Simulation summary

PdCl4 (C2/c) was studied in r²SCAN+rVV10, where its density-of-states mass of conduction electrons equals 6.6 m_0, its conduction band effective density of states Nc at 300 K equals 4.3e+20 cm^-3, its energy distance from the lowest conduction band to the next equals 0.00 eV, its hole effective mass mh* equals 2.7 m_0, its hole density-of-states effective mass equals 2.9 m_0 and its hole effective density of states (Nv) at 300 K equals 1.3e+20 cm^-3. Fr2AgF4 (Cmce, orthorhombic) was studied in r2SCAN, where its density-of-states mass of conduction electrons equals 8.4 m_0, its conduction band effective density of states Nc at 300 K equals 6.1e+20 cm^-3, its spacing of the two lowest conduction bands in the spin channel of the CBM equals 0.00 eV, its energy offset to the CBM of the other spin channel equals 2.99 eV, its hole effective mass mh* equals 1.5 m_0 and its hole density-of-states effective mass equals 1.8 m_0. Within r2SCAN, Cs2TlZrOF5 (I4mm, tetragonal) is found to have a density-of-states mass of conduction electrons of 3.4 m_0, a conduction band effective density of states Nc at 300 K of 1.5e+20 cm^-3, an energy distance from the lowest conduction band to the next of 0.15 eV, a hole effective mass mh* of 1.1 m_0, a hole density-of-states effective mass of 5.3 m_0 and a hole effective density of states (Nv) at 300 K of 3.1e+20 cm^-3. Na2Ca2US6 (C2/m, monoclinic) was studied in r²SCAN+rVV10, where its density-of-states mass of conduction electrons equals 33 m_0, its conduction band effective density of states Nc at 300 K equals 4.7e+21 cm^-3, its energy distance from the lowest conduction band to the next equals 0.28 eV, its hole effective mass mh* equals 2.7 m_0, its hole density-of-states effective mass equals 7.5 m_0 and its hole effective density of states (Nv) at 300 K equals 5.1e+20 cm^-3. Within r²SCAN+U, Nd3MoO7 (P212121, orthorhombic) is found to have a density-of-states mass of conduction electrons of 7.9 m_0, a conduction band effective density of states Nc at 300 K of 5.6e+20 cm^-3, a spacing of the two lowest conduction bands in the spin channel of the CBM of 0.00 eV, a hole effective mass mh* of 7.0 m_0, a hole density-of-states effective mass of 9.2 m_0 and a hole effective density of states (Nv) at 300 K of 6.9e+20 cm^-3. RbLaIn2Cl6 (R3, rhombohedral) was studied in r²SCAN+rVV10, where its density-of-states mass of conduction electrons equals 15 m_0, its conduction band effective density of states Nc at 300 K equals 1.5e+21 cm^-3, its energy distance from the lowest conduction band to the next equals 0.04 eV, its hole effective mass mh* equals 4.2 m_0, its hole density-of-states effective mass equals 4.4 m_0 and its hole effective density of states (Nv) at 300 K equals 2.3e+20 cm^-3. Within r²SCAN+rVV10, KTlCaCl4 (I4mm) is found to have a density-of-states mass of conduction electrons of 3.7 m_0, a conduction band effective density of states Nc at 300 K of 1.8e+20 cm^-3, an energy distance from the lowest conduction band to the next of 0.79 eV, a hole effective mass mh* of 3.6 m_0, a hole density-of-states effective mass of 7.8 m_0 and a hole effective density of states (Nv) at 300 K of 5.4e+20 cm^-3. Ra2ScNbO6 (Fm-3m, cubic) was studied in r2SCAN, where its density-of-states mass of conduction electrons equals 5.6 m_0, its conduction band effective density of states Nc at 300 K equals 3.4e+20 cm^-3, its energy distance from the lowest conduction band to the next equals 0.00 eV, its hole effective mass mh* equals 2.4 m_0, its hole density-of-states effective mass equals 11 m_0 and its hole effective density of states (Nv) at 300 K equals 8.7e+20 cm^-3. K2NdTbSe4 (P2/m, monoclinic) was studied in r²SCAN+rVV10, where its density-of-states mass of conduction electrons equals 0.99 m_0, its conduction band effective density of states Nc at 300 K equals 2.5e+19 cm^-3, its energy distance from the lowest conduction band to the next equals 0.03 eV, its hole effective mass mh* equals 0.73 m_0, its hole density-of-states effective mass equals 1.4 m_0 and its hole effective density of states (Nv) at 300 K equals 4e+19 cm^-3. Mn3OF5 (P-1, triclinic) was studied in r²SCAN+U, where its density-of-states mass of conduction electrons equals 5.2 m_0, its conduction band effective density of states Nc at 300 K equals 3e+20 cm^-3, its spacing of the two lowest conduction bands in the spin channel of the CBM equals 0.50 eV, its energy offset to the CBM of the other spin channel equals 2.44 eV, its hole effective mass mh* equals 3.2 m_0 and its hole density-of-states effective mass equals 3.5 m_0. NaMgP (P4/nmm, tetragonal) was studied in r2SCAN, where its density-of-states mass of conduction electrons equals 0.64 m_0, its conduction band effective density of states Nc at 300 K equals 1.3e+19 cm^-3, its energy distance from the lowest conduction band to the next equals 0.00 eV, its hole effective mass mh* equals 0.81 m_0, its hole density-of-states effective mass equals 3.4 m_0 and its hole effective density of states (Nv) at 300 K equals 1.6e+20 cm^-3. Within r2SCAN, hexagonal LiZnSb is found to have a density-of-states mass of conduction electrons of 0.93 m_0, a conduction band effective density of states Nc at 300 K of 2.2e+19 cm^-3, an energy distance from the lowest conduction band to the next of 0.16 eV, a hole effective mass mh* of 0.24 m_0, a hole density-of-states effective mass of 0.50 m_0 and a hole effective density of states (Nv) at 300 K of 8.7e+18 cm^-3.